{"compound": "Cd3 Hg2 Mg1 Te6", "space_group": "P3m1", "method": "HSE06", "remark": "without LO-TO splitting", "highest zone-center phonon [cm-1]": 261}
{"compound": "In2 N3 Sc1", "space_group": "P-3m1", "system": "(0001) plane strained biaxially by -2.25%", "method": "LDA", "theoretical smallest direct gap [eV]": 1.189}
{"compound": "GdYIr3Ga", "space_group": "R3m", "method": "PBEsol+U", "density of states within about 0.4 eV of the Fermi level [states/eV per atom]": 0.621, "spin polarisation near the Fermi level [%]": 3.52, "largest spin moment on one atom [μB]": 6.917}
{"compound": "Al2 S1 Se2", "space_group": "I41md", "method": "PET-OMAD-S+D3(BJ) (machine-learned potential)", "lowest optical phonon at the zone centre (negative if imaginary) [cm⁻¹]": 58.42, "mean lattice thermal conductivity at 300 K [W/(m K)]": 3.232, "lattice thermal conductivity across the c axis at 300 K [W/(m K)]": 3.263, "lattice thermal conductivity along the c axis at 300 K [W/(m K)]": 3.169, "mean lattice thermal conductivity at 300 K with a single isotope of each element [W/(m K)]": 3.275}
{"compound": "Al1 Mg3 Y3 Zn2", "space_group": "P-62m", "method": "HSE06", "lowest optical phonon at the zone centre (negative if imaginary) [cm⁻¹]": 97.27}
{"compound": "F6 K3 Na1 Rb2", "space_group": "C2", "method": "PBEsol", "formation energy [eV/atom]": -2.62}
{"compound": "Au1 Ge1 P1", "space_group": "P3m1", "method": "r2SCAN", "elastic Debye temperature [K]": 232.4}
{"compound": "InCu3O2", "space_group": "R-3m", "method": "r2SCAN", "theoretical band gap [eV]": 0.00}